Simulation summary

Compound	Symmetry	Method	Result
Fr₂O₃Sn	Cmcm	r²SCAN	mean Bader charge (Fr) 0.85 e; mean Bader charge (Sn) 2.36 e; mean Bader charge (O) -1.35 e
HfRh₂Ti	P4/mmm	r²SCAN	nearest neighbours (Hf–Rh) 2.76 Å; nearest neighbours (Ti–Rh) 2.76 Å
CeNp₂Rb₂S₆	C2/m	r2SCAN+rVV10	hole mass (along b) 5.1 m_e; hole mass (along a) 5.2 m_e
AgPd₉Ti₂	P4/mmm	r²SCAN	absorption of a small sphere in water (400 to 700 nm) 9.4 μm²/μm³; absorption of a small sphere in water (700 to 1350 nm) 2.6 μm²/μm³